compound	space group	functional	remark	directionally averaged hole effective mass (harmonic mean) [m₀]
Ge₃Si₃N₈	C2, #5	GGA-PBE	doubtful	1.394
In₃Ru	P4₂/mnm, #136	GGA-PBE	doubtful: the gap is so narrow that the bands may be inverted	0.291